DFT results

We ran r2SCAN on AgMn4S8 in F-43m and found that its net moment is 1.00 μB per atom.